DFT results

amorphous InGaZnO4 (cooled at 270 K/ps), In atom (bonded to 5 O; 3.89 Å from the defect) at an O vacancy (charge 0; the missing O was bonded to 2 In, 1 Ga and 1 Zn; nearest metals Ga at 1.6 Å, In at 1.9 Å, Zn at 2.0 Å, In at 2.3 Å and In at 3.6 Å)
functional: r²SCAN
remark: not checked against measurements; a learned potential made the glass; with the core hole its sign may differ
ΔE_B(In 1s, initial state) with respect to the pristine-film In average: -0.13 eV
initial-state indium 1s core-electron binding energy minus that of the same atom without the defect: -0.07 eV

amorphous SiO2 with 4.1 OH per nm², reaction [C4H12NSi]* + Ru(PhEt)(Et-chd) → [C4H12NSi]Ru(PhEt)* + Et-chd (Ru(PhEt)(Et-chd) = (1-ethyl-1,4-cyclohexadiene)(ethylbenzene)ruthenium) at a full inhibitor layer of bis(dimethylamino)dimethylsilane (bound by SiMe2(NMe2)2 + H* → SiC4H12N* + C2H7N; 2.1 per nm²), less one molecule per cell,, 1.45 nm² cell
functional: r²SCAN+rVV10
remark: not checked against measurements; a spectator ligand has slipped on or left its metal; from a constrained structure, not a true saddle; one patch of a glass that a learned potential made; the reference layer relaxed to a lower form; the slab has a lower form; the true top may be higher
transition-state level, with the zero of energy at the separated reactants: 2.54 eV
ΔE‡ (from the adsorbed state): 3.58 eV